Simulation summary

compound & system & functional & remark & result \\
\hline
low-density amorphous InGaZnO$_{4}$ (5.24 g/cm³) & O atom (bonded to 1 In, 1 Ga and 2 Zn; to 1 In, 1 Ga and 1 Zn without the defect; 3.09 Å from the defect) at interstitial H (charge -1; as a hydroxyl; nearest metals Ga at 2.4 Å, Zn at 2.8 Å, In at 2.9 Å, Ga at 3.0 Å and Ga at 3.2 Å) & HSE06 on r2SCAN geometries & such values missed their lab check; a learned potential made the glass; it may ionize in a larger cell; metals trap two of the electrons, and in HSE06 such forms are almost never as stable as charge +1; includes a lasting rearrangement of the glass & ¹⁷O C_Q -3.19 MHz \\
amorphous In-Ga-Zn oxide (In:Ga:Zn = 1:3:6) & O atom (bonded to 2 Ga and 2 Zn; 3.54 Å from the defect) at interstitial H (charge +1; as a hydroxyl; nearest metals Zn at 2.5 Å, Zn at 2.5 Å, Zn at 2.5 Å, In at 2.6 Å and Zn at 3.1 Å) & HSE06 on r2SCAN geometries & such values missed their lab check; a learned potential made the glass & ¹⁷O C_Q -2.84 MHz \\
a-InGaZnO (In:Ga:Zn = 1:1:4) & O atom (bonded to 1 In, 1 Ga and 1 Zn; 2.95 Å from the defect) at an O vacancy holding one H (charge -1; as H on metal; the missing O was bonded to 1 In and 2 Zn; nearest metals Zn at 1.9 Å, Zn at 1.9 Å, In at 2.5 Å, Zn at 3.0 Å and Ga at 3.1 Å) & HSE06 on r2SCAN geometries & such values missed their lab check; a learned potential made the glass; metals trap two of the electrons, and in HSE06 such forms are almost never as stable as charge +1; includes a lasting rearrangement of the glass & ¹⁷O C_Q 5.56 MHz \\
amorphous In-Ga-Zn oxide (In:Ga:Zn = 1:3:2) & O atom (bonded to 1 In, 1 Ga and 1 Zn; 2.62 Å from the defect) at an O vacancy (charge +2; the missing O was bonded to 2 In and 2 Zn; nearest metals In at 2.0 Å, In at 2.2 Å, Zn at 2.7 Å, Zn at 3.2 Å and Zn at 3.7 Å) & DFT-r2SCAN & such values missed their lab check; a learned potential made the glass & ¹⁷O C_Q 6.04 MHz; EFG tensor asymmetry 0.85 \\
In-Zn-O in the amorphous phase (In:Zn at. ratio 1:5) & O atom (bonded to 4 Zn; 3.43 Å from the defect) at an O vacancy holding one H (charge -1; as H on metal; the missing O was bonded to 4 Zn; nearest metals Zn at 1.8 Å, Zn at 1.9 Å, Zn at 2.1 Å, Zn at 2.7 Å and Zn at 3.1 Å) & LAK on r2SCAN geometries & such values missed their lab check; a learned potential made the glass; it may ionize in a larger cell; metals trap two of the electrons, and in HSE06 such forms are almost never as stable as charge +1 & ¹⁷O C_Q 1.21 MHz \\
a-InGaZnO (In:Ga:Zn = 2:1:1) & O atom (bonded to 2 In, 1 Ga and 1 Zn; 3.95 Å from the defect) at interstitial H (charge -1; as a hydroxyl; nearest metals Zn at 2.4 Å, Ga at 2.9 Å, In at 2.9 Å, In at 2.9 Å and In at 3.0 Å) & DFT-r2SCAN & such values missed their lab check; a learned potential made the glass; it may ionize in a larger cell; metals trap two of the electrons, and in HSE06 such forms are almost never as stable as charge +1; the sign means little, as η is near 1 & ¹⁷O C_Q 1.99 MHz; EFG tensor asymmetry 0.95 \\